Formula, Case, Functional, Mean d_Al-Al to the surface prior to the kick [Å], Initial Bader charge of the Al recoil atom [e], Mean Bader charge on the bonded Al neighbors before the kick [e]
bare Al(100), "recoil ejection of Al from the surface, kick along the outward normal to the Al atom, which has 12 Al-Al bonds to the surface and lies 2.03 Å below the highest atom, 1.27 nm² cell at 0 K", r²SCAN, 2.85, -0.03, 0.00